formula  symmetry  case  theory  remark  electron band mass [m0]
CdI2-type SiS$_{2}$  P$\bar{3}$m1, trigonal  2D sheet, 1 layer thick  r2SCAN+rVV10  -  0.27
Ag2BeSe2SiTe2  #5  -  WC  -  0.13
WSSe  Pnma  sheet, 1 layer  r2SCAN  -  0.31
In$_{8}$Ga$_{4}$Sb$_{5}$P$_{7}$  C2, monoclinic  -  HISS+SOC  -  0.07
ZnPSeS$_{2}$  C2/m, monoclinic  -  r2SCAN+D3(BJ)  -  0.27
Rb$_{2}$GeClBr$_{3}$  Immm, orthorhombic  -  PBEsol+D3(BJ)  -  0.14
Mo$_{3}$S$_{2}$Se$_{3}$Te  Cm, monoclinic  -  rVV10  doubtful  0.66
cesium rubidium technetium oxide (Cs$_{2}$RbTcO$_{4}$)  I$\bar{4}$2m, tetragonal  -  SG4  -  1.42
tin carbide (SnC$_{7}$)  P$\bar{4}$3m, cubic  -  vdW-DF-cx  -  0.48
SrVZnF6  P312  -  HISS  -  0.56
Ge3S2I2  C2/m  sheet, 1 layer  rVV10  -  0.19
BiInSb$_{2}$Se$_{6}$  Cm, monoclinic  2D sheet, 2 monolayers  HSEsol  -  0.15
ScTeI  Pmmn, orthorhombic  -  r2SCAN+D3(BJ)  doubtful  0.96
CdAt2  R-3m  sheet, 4 layers  r2SCAN+D3(BJ)  -  0.16
Cs$_{2}$K$_{2}$TeSe  Imma, orthorhombic  -  SOGGA11  doubtful: it relaxed to a cell whose proportions differ from the given one's by over 8%  0.40
Cs$_{2}$Ga$_{2}$P$_{2}$O  C2/m, monoclinic  -  PBEsol  -  0.31
ScInS3  P21/m  sheet, 2 layers  r2SCAN+D3(BJ)  -  0.71
strontium zinc phosphide (Sr$_{2}$ZnP$_{2}$)  Ibam, orthorhombic  -  AM05  -  0.65
Na$_{2}$CdBr$_{2}$Cl$_{2}$  Cmmm, orthorhombic  -  SCAN+rVV10  -  0.37
CdGa$_{4}$P$_{4}$Se  Cm, monoclinic  -  PBEsol  -  0.10
zirconium selenide (ZrSe$_{2}$)  P6$_{3}$mc, hexagonal  2D sheet, 1 layer thick  rev-vdW-DF2  -  0.36
Ga2TeSe  Pnma  sheet, 2 layers  rVV10  -  0.12
MgSnSi$_{2}$O$_{6}$  R3, rhombohedral  -  r2SCAN+D3(BJ)  doubtful  1.34
SnGeS$_{2}$Se$_{2}$  P2$_{1}$/m, monoclinic  2D sheet, 3 monolayers  rVV10  doubtful: the gap is so narrow that the bands may be inverted  0.23
hafnium titanium sulfide (Hf$_{3}$TiS$_{8}$)  R$\bar{3}$m, rhombohedral  -  LDA  -  0.58
Pb$_{8}$Se$_{3}$Te$_{2}$S$_{3}$  P2/m, monoclinic  -  LAK  -  0.24
NbIrPb intermetallic  F$\bar{4}$3m, cubic  -  MS2  -  0.25
Cs$_{2}$Rb$_{2}$AgAuP$_{2}$  C2, monoclinic  -  WC+SOC  -  0.47
MgHgGa2Al2S6Se2  P1  -  WC  -  0.21
Pb$_{2}$SnSTe$_{2}$  P3m1, trigonal  -  HSE06  -  0.15
Cs$_{2}$PtF$_{4}$Br$_{2}$  I4/mmm, tetragonal  -  r2SCAN  -  0.45
magnesium mercury sulfide (MgHgS$_{2}$)  Cm, monoclinic  -  PBEsol  -  0.15